{"formula": "AgBiF4", "sg": "P4/mmm, No. 123", "xc": "r2SCAN0", "V/N [Å³/atom]": 15}